Calculated properties

| crystal | space group | theory | result |
|---|---|---|---|
| SnIrTe4 | C2/m | r2SCAN+rVV10 | imaginary part of the dielectric constant due to interband transitions at 3 eV 14; imaginary part of the dielectric constant due to interband transitions at 5 eV 8.3 |
| Pd4In3Ga | R3, #146 | DFT (r2SCAN) | intraband plasma frequency 5.01 eV; Fermi velocity vF (rms) 7.38 ×10⁵ m/s; ρ0λ product 15.1 ×10⁻¹⁶ Ω m²; minimum plasma energy ħω_p 4.90 eV; highest plasma frequency ωp in any direction 5.21 eV; resistivity × MFP along the best axis 14.0 ×10⁻¹⁶ Ω m² |
| GaZrSbO6 | P4_2nm, #102 | hybrid DFT (HSE06) | calculated bandgap energy 4.41 eV |
| SrPtGe | I4_1md, #109 | DFT (r2SCAN) | optical reflectivity R at 450 nm 48 %; optical reflectivity R at 550 nm 43 %; optical reflectivity R at 633 nm 47 %; optical reflectivity R at 650 nm 48 % |
| CaHg4F10 | I4/m | r2SCAN + spin-orbit coupling | hole-band spin splitting 0.00 meV; valence-band spin-splitting coefficient α 0.00 eV Å; conduction band spin-splitting energy 0.00 meV; CB spin-splitting coefficient α 0.00 eV Å |
| Hf2GeP | P6_3/mmc, #194 | DFT (r2SCAN) | density of states at the Fermi level 0.54 per eV per atom |
| Ag3TaO4 | C2/c, #15 | r2SCAN shifted to the HSE06 gap | calculated absorption onset relative to the band gap 0.62 eV; lowest photon energy with direct absorption coefficient α_dir ≥ 10 μm⁻¹ 3.22 eV; α_dir(589 nm) 0.00 per μm; theoretical maximum power conversion efficiency of a 0.5 μm thick solar cell from direct absorption 8.3 % |
| Cs3Rb3CdI8 | R-3m, #166 | r2SCAN+rVV10 | number of electrons in occupied 5p states per I atom 5.7; occupied I 5p band centre relative to the VBM -0.58 eV |